| Crystal | Symmetry | Method | Lightness (L*) | Color coordinate a* | b* | C*ab |
|---|---|---|---|---|---|---|
| orthorhombic La2Pd3Cu2 | Cmcm, #63 | DFT-r2SCAN | 75 | 2 | 2 | 3 |
| hexagonal HoCuPb | P63/mmc, #194 | DFT-r2SCAN | 76 | 7 | 9 | 11 |
| Hf4Rh2In5 | P2/m | DFT-r2SCAN | 78 | 3 | 3 | 4 |
| rhombohedral AgZn4Al2 | R-3m, #166 | DFT-r2SCAN | 96 | 0.00 | -1 | 1 |
| orthorhombic Y3TaN4 | Cmmm, #65 | DFT-r2SCAN | 65 | 36 | 40 | 54 |
| rhombohedral Pd3InSb8 | R-3, #148 | r2SCAN+rVV10 | 83 | 0.00 | -1 | 1 |
| Sc2ZrGa2 | P4/mbm | DFT-r2SCAN | 71 | 6 | 2 | 6 |
| tetragonal SrAg8In4 | I4/mmm, #139 | DFT-r2SCAN | 89 | 2 | 5 | 5 |
| cubic Ba4TiNb3O12 | Im-3m, #229 | r2SCAN+U | 19 | 19 | -27 | 33 |
| tetragonal La2CoCu | P4/mmm, #123 | DFT-r2SCAN | 77 | -5 | -4 | 6 |
| tetragonal ScPd4Au3 | I4/mmm, #139 | DFT-r2SCAN | 81 | 1 | -2 | 2 |
| monoclinic SrZn3Ge2 | C2/m, #12 | DFT-r2SCAN | 79 | 0.00 | -2 | 2 |